According to scalar-relativistic ωB97M-V, an isolated pair of neutral Lu and Ta atoms (lowest electronic state found, classical scattering by the repulsive part of the potential, by centre-of-mass energy) (remark: not checked against measurements) has a MTCS at 100 eV of 5.05 Å², a MTCS at 300 eV of 3.39 Å², a MTCS at 1000 eV of 2.06 Å² and a MTCS at 3000 eV of 1.23 Å².